Computed values

Compound & Symmetry & Method & N(E) within ~0.2 eV of E$_F$ [states/eV per atom] & Fermi velocity averaged over the Fermi surface [10⁵ m/s] \\
\hline
AuIn3 & C2/m & PBE & 0.407 & 9.628 \\